PBE0-D3(BJ) on r2SCAN+rVV10 geometries run on FSG (SiOF) with 7 at.% F (modeled as Si36F8O68), reaction Si-F + HF → Si-F + HF of one molecule with one Si-F bond, single representative site, d(Si–F) = 1.59 Å, attacked Si coordination: 1 F + 3 O, leaving F coordination: 1 Si (remark: barely checked against measurements; the glass is a bond-switching model; probably about 0.2 eV too low, to judge by coupled cluster on molecules) finished: saddle-point energy (isolated molecule + pristine glass taken as zero) = 1.31 eV, activation energy relative to the molecule's lowest-energy state next to the bond = 1.72 eV
r2SCAN+rVV10 run on clean W(110), reaction C6H13S* + H2O → HexSH + OH* at a full inhibitor layer of hexanethiol (bound by HexSH → C6H13S* + ½ H2; 6.1 per nm²), lateral cell area: 1.48 nm² (remark: this method missed its lab check on layers' densities and losses; a higher saddle may lie on the way; an unconfirmed saddle; the reference surface relaxed to a lower form; the saddle may be that of another motion) finished: apparent activation energy relative to the separated reactants = 0.76 eV
r2SCAN on r2SCAN+rVV10 geometries run on SiO2 in a low-density amorphous state, reaction Si-O + HF → Si-F + H-O of one molecule with one Si-O bond, single typical site: bond length 1.61 Å, Si under attack with 4 O neighbors, departing O with 2 Si neighbors and a bond angle of 146° (remark: barely checked against measurements; the glass is a bond-switching model; probably about 0.2 eV too low, to judge by coupled cluster on molecules; the attacked bond doesn't fully break) finished: saddle-point energy (isolated molecule + pristine glass taken as zero) = 1.05 eV, activation energy relative to the molecule's lowest-energy state next to the bond = 1.31 eV
rev-vdW-DF2 on r2SCAN+rVV10 geometries run on p-OSG (SiCOH) with 2 CH3 per 3 Si (cell composition Si27C18O45H54), reaction Si-CH3 + HCl → Si-Cl + CH4 of one molecule with one Si-CH3 bond, at one 1.84 Å bond picked for a low transition state, with the attacked Si bonded to O at 1.61, O at 1.63, O at 1.63 and C at 1.84 Å, and the leaving C to 3 H and 1 Si at angles of 111°, 111° and 112° to the bond (remark: barely checked against measurements; the glass is a bond-switching model; probably about 0.2 eV too low, to judge by coupled cluster on molecules) finished: saddle-point energy (isolated molecule + pristine glass taken as zero) = 1.43 eV, activation energy relative to the molecule's lowest-energy state next to the bond = 1.86 eV
rev-vdW-DF2//r2SCAN+rVV10 run on bare Ru(0001), reaction HfCl4 → HfCl3* + Cl* at a full inhibitor layer of hexafluoroacetylacetone (enol) (bound by Hhfac → C5HO2F6* + ½ H2; 2.5 per nm²), less one molecule per cell,, 1.57 nm² cell (remark: not checked against measurements) finished: apparent activation energy relative to the separated reactants = -2.05 eV, activation energy Ea referenced to the adsorbed state = 0.38 eV, ΔE‡ shift of the TS level by the inhibitor (inhibited − uninhibited, best site on each) = 0.28 eV, reaction energy to the adsorbed products, relative to the separated reactants = -2.37 eV
PBE0-D3(BJ) on r2SCAN+rVV10 geometries run on borophosphosilicate glass with three B and two P to 14 Si (modelled as Si28B6P4O75), reaction P-O + H2 → P-H + H-O of one molecule with one P-O bond, mean over 3 typical bonds (remark: barely checked against measurements; the glass is a bond-switching model; probably about 0.2 eV too low, to judge by coupled cluster on molecules; the H passes by way of another atom; at some sites a higher saddle may lie on the way) finished: saddle-point energy (isolated molecule + pristine glass taken as zero) = 2.12 eV, activation energy relative to the molecule's lowest-energy state next to the bond = 2.12 eV
optB88-vdW//r2SCAN+rVV10 run on amorphous Si3N4, surface groups: 4.3 NH2/nm² + 4.3 NH/nm², reaction [C4H10O3Si]H* + Hf(NMe2)4 → [C4H10O3Si]Hf(NMe2)3* + HNMe2 (Hf(NMe2)4 = tetrakis(dimethylamido)hafnium) at a full inhibitor layer of butyltrihydroxysilane (bound by Si(nBu)(OH)3 + NH2* → SiC4H11O3* + NH3; 3.4 per nm²), lateral cell area: 1.16 nm² (remark: not checked against measurements; its edge-sharing tetrahedra may be unusually reactive; one patch of a glass that a learned potential made; the slab has a lower form) finished: apparent activation energy relative to the separated reactants = -0.43 eV, activation energy Ea referenced to the adsorbed state = 0.65 eV, reaction energy to the adsorbed products, relative to the separated reactants = -1.36 eV, overall reaction energy, separated reactants to separated products = -1.13 eV
r2SCAN on r2SCAN+rVV10 geometries run on amorphous Zn2SiO4, reaction Si-O + H2O → Si-OH + H-O of one molecule with one Si-O bond, at one 1.62 Å bond picked as typical, with the attacked Si bonded to 4 O, and the leaving O to 1 Si and 2 Zn at angles of 120° and 141° to the bond (remark: barely checked against measurements; a learned potential made the glass; other bonds change too; probably about 0.2 eV too low, to judge by coupled cluster on molecules; the search is unsure in glasses with a metal; the highest of 2 saddles; the attacked bond doesn't fully break) finished: saddle-point energy (isolated molecule + pristine glass taken as zero) = 0.92 eV
PBE0-D3(BJ) on r2SCAN+rVV10 geometries run on amorphous SiOCN containing 11 atomic percent hydrogen (modeled as Si40O40N18C10H14), reaction Si-N + NH3 → Si-NH2 + H-N of one molecule with one Si-N bond, at one 1.75 Å bond picked for a low transition state and for a low product, with the attacked Si bonded to 2 O and 2 N, and the leaving N to 3 Si at angles of 125° and 126° to the bond (remark: barely checked against measurements; the glass is a bond-switching model; probably about 0.2 eV too low, to judge by coupled cluster on molecules) finished: saddle-point energy (isolated molecule + pristine glass taken as zero) = 0.46 eV, activation energy relative to the molecule's lowest-energy state next to the bond = 1.12 eV
r2SCAN+rVV10 run on clean Co(0001), reaction [C2H3O2]* + HfCl4 → Cl* + [C2H3O2]HfCl3* at a full inhibitor layer of acetic acid (bound by AcOH → C2H3O2* + ½ H2; 6.8 per nm²), lateral cell area: 1.47 nm² (remark: not checked against measurements; the top may be a constrained point on the way into the layer) finished: apparent activation energy relative to the separated reactants = -0.16 eV
rev-vdW-DF2 on r2SCAN+rVV10 geometries run on amorphous Si2N2O, reaction Si-N + HF → Si-F + H-N of one molecule with one Si-N bond, at one 1.73 Å bond picked for a low transition state, with the attacked Si bonded to 3 O and 1 N, and the leaving N to 3 Si at angles of 116° and 123° to the bond (remark: barely checked against measurements; a learned potential made the glass; other bonds change too; probably about 0.2 eV too low, to judge by coupled cluster on molecules; the highest of 2 saddles; the attacked bond doesn't fully break) finished: saddle-point energy (isolated molecule + pristine glass taken as zero) = 0.10 eV, activation energy relative to the molecule's lowest-energy state next to the bond = 0.28 eV
rev-vdW-DF2//r2SCAN+rVV10 run on clean Cu(111), reaction CoCp2 → C10H9Co* + H* (by C-H scission; CoCp2 = bis(cyclopentadienyl)cobalt) at a full inhibitor layer of aniline (bound by aniline → C6H6N* + ½ H2; 5.4 per nm²), lateral cell area: 1.48 nm² (remark: not checked against measurements; a structure isn't fully relaxed; a surface atom is drawn up, over an unknown barrier; from a constrained structure, not a true saddle) finished: apparent activation energy relative to the separated reactants = 2.22 eV, activation energy Ea referenced to the adsorbed state = 2.83 eV, ΔE‡ shift of the TS level by the inhibitor (inhibited − uninhibited, best site on each) = 2.22 eV
rev-vdW-DF2//r2SCAN+rVV10 run on clean (100) surface of TiN, reaction [C5H4N]* + Ru(EtCp)(dmpd) → dmpd* + [C5H4N]Ru(EtCp)* (Ru(EtCp)(dmpd) = (2,4-dimethylpentadienyl)(ethylcyclopentadienyl)ruthenium) at a full inhibitor layer of pyridine (bound by pyridine → C5H4N* + ½ H2; 4.5 per nm²), less one molecule per cell,, lateral cell area: 1.78 nm² (remark: not checked against measurements; a structure isn't fully relaxed; from a constrained structure, not a true saddle) finished: apparent activation energy relative to the separated reactants = 6.32 eV
HSE06-D3(BJ)//r2SCAN+rVV10 run on OH-terminated amorphous HfO2 (6.7 OH nm⁻²), reaction [C4H10O3P]* + Ru(tmm)(CO)3 → [C4H10O3P]Ru(tmm)(CO)2* + CO (Ru(tmm)(CO)3 = tricarbonyl(trimethylenemethane)ruthenium) at a full inhibitor layer of butylphosphonic acid (bound by BuPO3H2 + OH* → PC4H10O3* + H2O; 3.3 per nm²), less one molecule per cell,, lateral cell area: 1.19 nm² (remark: not checked against measurements; an unconfirmed saddle; one patch of a glass that a learned potential made) finished: apparent activation energy relative to the separated reactants = 0.97 eV, activation energy Ea referenced to the adsorbed state = 1.83 eV
r2SCAN+rVV10 run on amorphous Al2O3 network, reaction Al-O + H2S → Al-SH + H-O of one molecule with one Al-O bond, arithmetic mean across 2 typical bonds (remark: barely checked against measurements; a learned potential made the glass; probably about 0.2 eV too low, to judge by coupled cluster on molecules; the search is unsure in glasses with a metal; many such bonds gave no path; the molecule may have easier ways to react; at some sites the attacked bond doesn't fully break; at some sites it includes a lasting rearrangement of the glass) finished: saddle-point energy (isolated molecule + pristine glass taken as zero) = 4.32 eV
optB88-vdW//r2SCAN+rVV10 run on OH-terminated amorphous InGaZnO4 (6.9 OH nm⁻²), reaction O-H* + HfCl4 → O-HfCl3* + HCl at a full inhibitor layer of butanethiol (bound by BuSH + OH* → C4H9S* + H2O; 5.2 per nm²), less one molecule per cell,, lateral cell area: 1.16 nm² (remark: not checked against measurements; from a constrained structure, not a true saddle; one patch of a glass that a learned potential made; the slab has a lower form; the true top may be higher) finished: apparent activation energy relative to the separated reactants = -0.24 eV, activation energy Ea referenced to the adsorbed state = 0.72 eV, ΔE‡ shift of the TS level by the inhibitor (inhibited − uninhibited, best site on each) = 1.42 eV
r2SCAN on r2SCAN+rVV10 geometries run on amorphous Si4O5N2, reaction Si-O + HF → Si-F + H-O of one molecule with one Si-O bond, at one 1.64 Å bond picked for a low transition state, with the attacked Si bonded to 3 O and 1 N, and the leaving O to 2 Si at an angle of 125° to the bond (remark: barely checked against measurements; a learned potential made the glass; probably about 0.2 eV too low, to judge by coupled cluster on molecules; the attacked bond doesn't fully break) finished: saddle-point energy (isolated molecule + pristine glass taken as zero) = 0.41 eV, activation energy relative to the molecule's lowest-energy state next to the bond = 0.57 eV
rev-vdW-DF2//r2SCAN+rVV10 run on bare Mo(110), reaction Mo(NtBu)2(NMe2)2 → Mo(NtBu)2(NMe2)* + NMe2* (Mo(NtBu)2(NMe2)2 = bis(tert-butylimido)bis(dimethylamido)molybdenum) at a full inhibitor layer of pyridine (bound by pyridine → C5H4N* + ½ H2; 4.6 per nm²), less one molecule per cell,, 1.54 nm² cell (remark: not checked against measurements; from a constrained structure, not a true saddle; the top may be a constrained point on the way into the layer) finished: apparent activation energy relative to the separated reactants = 1.66 eV, ΔE‡ shift of the TS level by the inhibitor (inhibited − uninhibited, best site on each) = 5.67 eV
PBE0-D3(BJ) on r2SCAN+rVV10 geometries run on amorphous sp²-bonded BN, reaction B-N + H2 → B-H + H-N of one molecule with one B-N bond, lowest found in a search over such bonds (remark: barely checked against measurements; the glass is a bond-switching model; probably about 0.2 eV too low, to judge by coupled cluster on molecules; the H passes by way of another atom) finished: saddle-point energy (isolated molecule + pristine glass taken as zero) = 0.12 eV
rev-vdW-DF2 on r2SCAN+rVV10 geometries run on organosilicate glass (SiCOH) with one methyl group to each Si (modelled as Si22C22O33H66), reaction Si-O + HF → Si-F + H-O of one molecule with one Si-O bond, mean over 3 typical bonds (remark: barely checked against measurements; the glass is a bond-switching model; probably about 0.2 eV too low, to judge by coupled cluster on molecules; at some sites a higher saddle may lie on the way) finished: saddle-point energy (isolated molecule + pristine glass taken as zero) = 0.86 eV, activation energy relative to the molecule's lowest-energy state next to the bond = 1.20 eV
r2SCAN+rVV10 run on Cu2O(100) with 5.6 bridging OH per nm² (a model of copper's native oxide), reaction O-H* + MoO2Br2 → O-MoO2Br* + HBr, 1.43 nm² cell (remark: this method missed its lab check on barriers; the path was followed in a higher electronic state) finished: apparent activation energy relative to the separated reactants = -0.64 eV
r2SCAN+rVV10 run on amorphous ZrSiO4 network, reaction Si-O + H2O → Si-OH + H-O of one molecule with one Si-O bond, single typical site, bond length 1.64 Å, target Si coordination: 4 O, leaving O coordination: 1 Si and 2 Zr, angles to the bond at O: 113°, 132° (remark: barely checked against measurements; a learned potential made the glass; other bonds change too; probably about 0.2 eV too low, to judge by coupled cluster on molecules; the search is unsure in glasses with a metal; the highest of 3 saddles; the H passes by way of another atom; a higher saddle may lie on the way) finished: saddle-point energy (isolated molecule + pristine glass taken as zero) = 1.07 eV
r2SCAN+rVV10 run on hydroxylated m-ZrO2(-111) with 4.5 × 10¹⁴ bridging OH/cm², reaction O-H* + HfCp(OMe)3 → O-Hf(OMe)3* + CpH (HfCp(OMe)3 = (cyclopentadienyl)trimethoxohafnium), lateral cell area: 1.33 nm² (remark: this method missed its lab check on barriers) finished: apparent activation energy relative to the separated reactants = -2.66 eV
r2SCAN+rVV10 run on bare Ta(110), reaction MoOCl4 → MoCl4* + O*, 1.23 nm² cell (remark: this method missed its lab check on barriers; a higher saddle may lie on the way) finished: apparent activation energy relative to the separated reactants = -8.60 eV, maximum barrier from a local minimum on the reaction path = 0.37 eV